## SiC in F4̄3m, cubic, substitutional N on the Si site at a perfect screw dislocation, Burgers vector 1/2⟨110⟩, line along ⟨110⟩, core structure: glide set, reconstructed with a double period, one defect per 12.3 Å of line
r2SCAN meta-GGA results
remark: this method missed its lab check in Si; the core shifts or is rebuilt, so it depends on the defects' spacing
binding energy to the dislocation (positive if they attract, Fermi level 0.28 eV above the valence band): 3.09 eV
binding energy to the dislocation (positive if they attract, Fermi level 1.72 eV above the valence band): 3.32 eV

## Si in Fd-3m, interstitial Mn at the 90° Shockley partial, Burgers vector 1/6⟨112⟩, line along ⟨110⟩, glide plane (111), core structure: glide set, with the double-period reconstruction, one defect per 15.4 Å of line
dielectric-dependent r2SCAN hybrid on r2SCAN geometries results
remark: the same calculation in r2SCAN missed its lab check
binding energy to the dislocation (positive if they attract, charge +1): 0.38 eV

## GaAs in F-43m, Sb on As's site at the Ga core of the perfect 60° dislocation, Burgers vector 1/2⟨110⟩, line along ⟨110⟩, glide plane (111), core structure: glide set, with a 5/7 ring and a single period, one defect per 16.0 Å of line
r2SCAN meta-GGA results
remark: this method missed its lab check in Si
binding energy to the dislocation (positive if they attract, Fermi level 0.16 eV above the valence band): 0.56 eV
binding energy to the dislocation (positive if they attract, Fermi level 0.72 eV above the valence band): 0.56 eV

## Nb in Im3̄m, cubic, substitutional Sn (Nb site) at the 1/2⟨111⟩ dislocation of screw character, dislocation with b = 1/2⟨111⟩ lying along ⟨111⟩, defect–image distance 8.5 Å along the line
DFT (PBEsol) results
remark: the same calculation in r2SCAN missed its lab check in other metals; only the best place tried, as it's hardly bound or is repelled
binding energy to the dislocation (positive if they attract): -0.07 eV

## GaN in P6₃mc, hexagonal, vacancy on the N sublattice at a threading edge dislocation (Burgers vector a), Burgers vector 1/3⟨11-20⟩, line along [0001], glide plane (1-100), core structure: 8 ring, one defect per 10.4 Å of line
dielectric-dependent r2SCAN hybrid on r2SCAN geometries results
remark: the same calculation in r2SCAN missed its lab check in Si; the core shifts or is rebuilt, so it depends on the defects' spacing; may include the metastable core's own relaxation
binding energy to the dislocation (positive if they attract, charge +1): 3.51 eV

## AlN in P6₃mc, hexagonal, interstitial N at the core of the pure screw threading dislocation with b = [0001], pure screw, b = [0001] along its own line, minimum-energy core found, single defect in a cell 10.0 Å long along the line
HSE06 on r2SCAN geometries results
remark: the same calculation in r2SCAN missed its lab check in Si
binding energy to the dislocation (positive if they attract, Fermi level 1.8 eV above the valence band): 5.24 eV
binding energy to the dislocation (positive if they attract, Fermi level 3.94 eV above the valence band): 5.00 eV

## BAs in F4̄3m, cubic, Be interstitial at the B-core 30° Shockley partial dislocation, Burgers vector 1/6⟨112⟩, line along ⟨110⟩, glide plane (111), core structure: glide set, with its core atoms paired along the line, one defect per 13.5 Å of line
r2SCAN meta-GGA results
remark: this method missed its lab check in Si; the clean dislocation would itself be charged
binding energy to the dislocation (positive if they attract, Fermi level at mid-gap, charge 0 at the core and +2 in the bulk): 2.77 eV

## Ag in Fm3̄m, cubic, substitutional Au (Ag site) at the 1/2⟨110⟩ dislocation of edge character, b = 1/2⟨110⟩, line direction ⟨112⟩, slip plane (111), defect spacing of 9.9 Å along the line
DFT (PBEsol) results
remark: the same calculation in r2SCAN missed its lab check; only the best place tried, as it's hardly bound or is repelled
binding energy to the dislocation (positive if they attract): 0.01 eV

## GaP in F4̄3m, cubic, substitutional Si on the Ga site at the Ga core of the undissociated 60° dislocation, Burgers vector 1/2⟨110⟩, line along ⟨110⟩, glide plane (111), core structure: glide set, with a 5/7 ring and a single period, one defect per 15.4 Å of line
HSE06 on r2SCAN geometries results
remark: the same calculation in r2SCAN missed its lab check in Si; includes the potential of a charged line, which depends on the cell
binding energy to the dislocation (positive if they attract, Fermi level 0.28 eV above the valence band): 0.41 eV
binding energy to the dislocation (positive if they attract, Fermi level 1.51 eV above the valence band): 1.46 eV

## InP in F-43m, In on P's site at the P core of the 30° Shockley partial, Burgers vector 1/6⟨112⟩, line along ⟨110⟩, glide plane (111), core structure: glide set, with its core atoms paired along the line, one defect per 16.7 Å of line
HSE06 on r2SCAN geometries results
remark: the same calculation in r2SCAN missed its lab check in Si
binding energy to the dislocation (positive if they attract, Fermi level at mid-gap, charge 0 at the core and +1 in the bulk): 1.51 eV
binding energy to the dislocation (positive if they attract, charge 0): 1.56 eV
binding energy to the dislocation (positive if they attract, charge -1): 1.49 eV

## GaSb in F4̄3m, cubic, Cd substituting for Ga at the Ga core of a 90° Shockley partial, Burgers vector 1/6⟨112⟩, line along ⟨110⟩, glide plane (111), core structure: glide set, with the double-period reconstruction, one defect per 17.3 Å of line
r2SCAN meta-GGA results
remark: this method missed its lab check in Si; includes the potential of a charged line, which depends on the cell
binding energy to the dislocation (positive if they attract, Fermi level 0.07 eV above the valence band): 0.23 eV
binding energy to the dislocation (positive if they attract, Fermi level 0.37 eV above the valence band): 0.17 eV

## AlAs in F4̄3m, cubic, C substituting for As at the As core of a 90° Shockley partial, Burgers vector 1/6⟨112⟩, line along ⟨110⟩, glide plane (111), core structure: glide set, with the double-period reconstruction, one defect per 16.1 Å of line
dielectric-dependent r2SCAN hybrid on r2SCAN geometries results
remark: the same calculation in r2SCAN missed its lab check in Si; includes the potential of a charged line, which depends on the cell
binding energy to the dislocation (positive if they attract, charge -1): 1.02 eV